| Compound | Symmetry | System | Theory | Remark | Result |
|---|---|---|---|---|---|
| hexagonal GaN | - | complex formed by cadmium substituting for gallium and magnesium substituting for gallium, charge 0, spin 1, about Cs symmetry, nucleus: Mg with 4 N at 2.02 to 2.06 Å, part of the defect, 2.06 Å from the atom with the most spin | HSE06 hybrid DFT | the isotropic part lacks core polarization | ²⁵Mg principal hyperfine coupling constant of smallest magnitude 1.70 MHz; intermediate-magnitude principal value of the ²⁵Mg hyperfine tensor 2.61 MHz; principal value of A(²⁵Mg) with the greatest magnitude 2.65 MHz |
| hexagonal La₂O₃ | P-3m1, #164 | nitrogen substituting for oxygen, N↑ − N↓ equivalent to 1 μB at q = +4 and 2 μB at q = +3, higher-lying local minimum at q = +4 | HSE06 hybrid DFT | may be a broken-symmetry spin state; one charge is never the lowest (negative U); such values missed their lab check | PL band width W(0 K) for electron capture by the +4 state 0.45 eV |
| amorphous oxide with a metal composition of In:Ga:Zn = 1:2:1 | - | Ga atom (bonded to 4 O; 3.56 Å from the defect) at interstitial H (charge -1; as H on metal; nearest metals Ga at 1.7 Å, In at 2.1 Å, Zn at 3.5 Å, Ga at 3.6 Å and Ga at 3.8 Å) | LAK on r2SCAN geometries | such values missed their lab check; a learned potential made the glass; usually not the lowest form at this charge; includes a lasting rearrangement of the glass | ⁷¹Ga quadrupole coupling C_Q (eQV_zz/h) 27.4 MHz |
| bixbyite Y₂O₃ | - | iron substituting for yttrium, charge 0, spin 5/2, on the Y site with 6 O at a mean 2.28 Å, about S6 symmetry, nucleus: O with 1 Fe at 2.13 Å and 3 Y at 2.27 to 2.32 Å, 2.13 Å from the atom with the most spin, mean of 6 alike | DD-PBE0 on HSE06 geometries | - | ¹⁷O isotropic hyperfine coupling constant -9.34 MHz; ¹⁷O anisotropic HFCC A_aniso (A∥ = A_iso + 2A_aniso) -2.39 MHz; ¹⁷O nuclear quadrupole coupling e²Qq/h -2.36 MHz; net spin within the atom's Voronoi cell 0.103 electrons |
| SiFCH₃ bound to the Si-terminated (210) face of HfSi (unit cell with b < c < a) | - | - | rev-vdW-DF2 | - | net Bader charge of the adsorbate -0.44 e; work function change upon adsorption at one adsorbate per 1.07 nm² -0.23 eV; top harmonic vibrational frequency of the adsorbed species 3033 cm^-1 |
| amorphous oxide with a metal composition of In:Ga:Zn = 10:1:1 | - | O atom (bonded to 2 In and 1 Ga; 3.09 Å from the defect) at an O vacancy holding one H (charge -1; as H on metal; the missing O was bonded to 3 In and 1 Ga; nearest metals In at 1.8 Å, Ga at 1.9 Å, In at 2.4 Å, In at 2.8 Å and In at 3.4 Å) | HSE06 on r2SCAN geometries | such values missed their lab check; a learned potential made the glass; it may ionize in a larger cell; metals trap two of the electrons, and in HSE06 such forms are almost never as stable as charge +1 | NQCC C_Q for ¹⁷O 3.79 MHz |
| zinc-blende InP | - | complex formed by phosphorus on the indium site and phosphorus on the indium site, charge -1, spin 1/2, about C1 symmetry, nucleus: P with 3 P at 2.22 to 2.26 Å, part of the defect, 4.81 Å from the atom with the most spin | r2SCAN on HSE06 geometries | this charge is never the stable one | net spin within the atom's Voronoi cell 0.002 electrons |
| zinc-blende GaP | - | titanium substituting for gallium, charge 0, spin 1/2, about D2 symmetry, nucleus: Ga with 4 P at 2.36 Å, 3.87 Å from the atom with the most spin, mean of 4 alike | r2SCAN on HSE06 geometries | the isotropic part lacks core polarization; in a test radical the isotropic part was over 25% off the all-electron value | ⁶⁹Ga isotropic hyperfine coupling 75.8 MHz; ⁶⁹Ga anisotropic hyperfine parameter b (A∥ = a + 2b) 2.15 MHz |
| amorphous Ga₂O₃ | - | Ga atom (bonded to 5 O; 2.99 Å from the defect) at an O vacancy with one H 2.9 Å away (charge -1; as H on metal; the missing O was bonded to 3 Ga; the metals nearest to the vacant site are Ga at 1.3 Å, Ga at 1.6 Å, Ga at 2.6 Å, Ga at 3.5 Å and Ga at 3.5 Å) | HSE06 on r2SCAN geometries | such values missed their lab check; a learned potential made the glass; metals trap two of the electrons | ⁷¹Ga quadrupole coupling C_Q (eQV_zz/h) 36.9 MHz |
| CdS:Ga (wurtzite, P63mc) with Ga_Cd on 6.25% of the Cd sublattice, 1.2×10²¹ cm⁻³ | - | periodically repeated neutral impurity, at the pure host's r2SCAN+rVV10 lattice constants, SOC not included | HSE06 on r2SCAN geometries | not checked against measurements | ΔE_C on doping, lowest sublevel of the split edge -0.405 eV; unfolded spectral weight of the lowest component of the split conduction band minimum 83 %; shift with doping of the next-to-lowest level of the split conduction band minimum (CBM) 0.790 eV; spectral weight (split conduction band edge, 2nd-lowest level) 14 % |
| gaseous Y(OH)(OiPr)2 | - | name: hydroxodiisopropoxoyttrium | G0W0@ωB97X-D3(BJ)//ωB97X-D3(BJ) | not checked against measurements | E_B of occupied level 1 (numbered from the HOMO, degenerate levels grouped) 9.6 eV; E_B of occupied level 2 (numbered from the HOMO, degenerate levels grouped) 9.8 eV; E_B of occupied level 3 (numbered from the HOMO, degenerate levels grouped) 10.9 eV; E_B of occupied level 4 (numbered from the HOMO, degenerate levels grouped) 12.6 eV; E_B of occupied level 5 (numbered from the HOMO, degenerate levels grouped) 13.0 eV; E_B of occupied level 6 (numbered from the HOMO, degenerate levels grouped) 13.6 eV |
| bilayer of WSiGeN4 (N-Ge-N-W-N-Si-N from the bottom) on WSiGeN4 (N-Si-N-W-N-Ge-N from the bottom) in AbBcBbA BaAcAaB stacking | - | stacking notation starts at the bottom, capitals mark anions | HSE06 on r2SCAN+rVV10 geometries | not checked against measurements | theoretical E_g 2.10 eV |
| a single Au adatom at a close-packed step of Pt(100) | - | - | transition-state theory on r2SCAN+rVV10 | this method missed its lab check on barriers; the program warned about an electronic state | hop-over (roll-over) step-descent rate per path at 25 °C 9.7 s⁻¹; hop-over (roll-over) step-descent rate per path at 100 °C 1800 s⁻¹; hop-over (roll-over) step-descent rate per path at 250 °C 710000 s⁻¹; hop-over (roll-over) step-descent rate per path at 400 °C 1.9e+07 s⁻¹ |
| reaction Al(dmap)Cl* → Al(dmap)* + Cl* on Al/Cu-terminated η2-CuAl(001) (axes b < c < a) | - | dmap: 1-dimethylamino-2-propoxide | RPBE//rev-vdW-DF2 | this method puts whole depositions too far uphill | surface reaction energy ΔE, each adsorbate in its own cell 0.00 eV |
| Si₃H₈* dissociation to SiH₃SiH₂* and SiH₃* on the Si-terminated Mo₃Si(110) surface at a precoverage of 14.8 F nm⁻² | - | slab cell with a surface area of 1.35 nm² | RPBE//rev-vdW-DF2 | the layer has a lower arrangement that the search missed; the surface itself rearranges; counts from the reactant's rearranged layer; the top may be too high, as its layer is in a higher form than the reactant's; may include a further rebuilding of the surface; the barrier may be too low, as DFT didn't follow the whole path; an earlier saddle may be higher | transition-state energy relative to the gas-phase reactant 4.69 eV |
| amorphous In-Ga-Zn oxide (In:Ga:Zn = 1:3:6) | - | defect-free | r2SCAN meta-GGA | such values missed their lab check; a learned potential made the glass | per-sample mean magnitude of the ¹⁷O nuclear quadrupole coupling constant C_Q, averaged across 8 quenched samples 3.58 MHz; mean absolute C_Q(¹⁷O), min. of 8 quenched samples 3.25 MHz; highest per-sample mean magnitude of the ¹⁷O nuclear quadrupole coupling constant C_Q across 8 quenched samples 3.85 MHz; 1σ scatter of the mean absolute C_Q = e²qQ/h of ¹⁷O over 8 quenched samples 0.21 MHz; mean size of the quadrupole coupling C_Q of ⁶⁷Zn, mean over 8 quenched samples 22.3 MHz; lowest average absolute ⁶⁷Zn quadrupole coupling constant C_Q of 8 quenched models 20.5 MHz |
| SiCl₄(ads) → SiCl₃(ads) + Cl(ads) on Si-terminated NiSi₂(111) at an Cl precoverage of 8.7 nm⁻² | - | slab cell with a surface area of 1.15 nm² | RPBE//rev-vdW-DF2 | the surface itself rearranges; the barrier may be too high, as the path starts above the reactants' lowest state; the layer rearranges into a higher form than its reference, and a lower one may exist; the barrier may be too low, as DFT didn't follow the whole path; the reactant is unbound in this method, so this means little | E_a from the adsorbed reactant 3.87 eV |
| Ti(N(CH3)2)4 adsorbed on Si-terminated C54-TiSi2(111) precovered with 5.5 I per nm² | - | slab cell with a surface area of 1.82 nm² | RPBE//rev-vdW-DF2 | the same calculation in rev-vdW-DF2 missed its lab check on clean surfaces | energy of adsorption (negative = exothermic) 0.88 eV |
| amorphous Ga-Zn-O with Ga:Zn = 5:1 | - | O atom (bonded to 3 Ga; 3.20 Å from the defect) at an O vacancy holding one H (charge -1; as H on metal; the missing O was bonded to 2 Ga and 2 Zn; nearest metals Zn at 1.6 Å, Ga at 1.8 Å, Ga at 2.1 Å, Zn at 2.2 Å and Ga at 3.2 Å) | HSE06 on r2SCAN geometries | such values missed their lab check; a learned potential made the glass; metals trap two of the electrons | NQCC C_Q for ¹⁷O 5.84 MHz |
| amorphous SiO₂ with 4.1 OH groups/nm² | - | O atom (in C12H28HfO4; bonded to C and Hf; O-C 1.41 Å, O-Hf 1.94 Å) of reacted Hf(OiPr)4 (split into C9H21HfO3 (on O) and C3H7O (on Si)), at a coverage of 0.34/nm² | r2SCAN+rVV10 | one small patch, and a learned potential made the glass; the surface is metastable, as it has a lower form; other products may be lower | vertical offset Δz from the highest non-H atom of the pre-adsorption surface 0.4 angstrom |
| baddeleyite (ZrO₂) | - | complex formed by niobium substituting for zirconium and an oxygen interstitial, charge 0, spin 1/2, about C1 symmetry, nucleus: Zr with 7 O at 2.06 to 2.30 Å, 3.13 Å from the atom with the most spin | HSE06 hybrid DFT | this charge is never the stable one; the isotropic part is numerically unsure by about 3 MHz; the isotropic part lacks core polarization | ⁹¹Zr principal hyperfine coupling constant of smallest magnitude 5.94 MHz; intermediate-magnitude principal value of the ⁹¹Zr hyperfine tensor 6.20 MHz; ⁹¹Zr principal hyperfine coupling constant of largest magnitude 6.76 MHz |
| NbSi₂ | P6₂22, #180 | vacancy-mediated nickel diffusion, on the Nb sublattice, in a pair with one Nb vacancy | RPBE on r2SCAN geometries | not checked against measurements | binding energy of the solute–vacancy pair (positive values mean binding) 0.15 eV |
| TiN | Fm-3m, #225 | vacancy-mediated antimony diffusion, on the N sublattice, in a pair with one N vacancy | PBEsol on r2SCAN geometries | the same calculation in r2SCAN missed its lab check | Q at fixed vacancy concentration 2.84 eV |
| clean α-Al₂O₃(0001) | - | C atom (in C11H10Co2O5; bonded to H, C and 2 Co) of the adsorbed product of the step CCTBA → CO* + C11H10Co2O5* (CCTBA dissociates at its Co-C bond), at a coverage of 0.73/nm² | HSE06 ΔSCF on r2SCAN+rVV10 geometries | not checked against measurements; the product may have lower forms | core-level C 1s binding-energy shift (relative to C bonded to H, C and 2 Co in gaseous CCTBA) -1.04 eV |